DFT results

## lanthanum cobalt oxide (LaCoO3) [No. 74]
r²SCAN+U results
density: 7.12 g/cm³
energy above competing phases: -27 meV/atom
experiment: LaCoO3 (perovskite, R-3c): density 7.3 g/cm³ (from unit-cell volume)

## CrRu2O6 [P42/mnm]
PBEsol results
density: 6.49 g/cm³
states at Fermi level: 0.51 per eV per atom